Computed values

When calcium- and hafnium-codoped wurtzite GaN, with 8.33% and 8.33% of cation sites occupied, respectively ((0001) film at -2% biaxial strain, one quasi-random Ga40Ca4Hf4N48 cell) is calculated with r2SCAN+rVV10, the crystal density is 6.394 g/cm³, the effective frequency of polar phonons polarised perpendicular to c is 548 1/cm and the effective polar-mode frequency along the c-axis is 496 1/cm.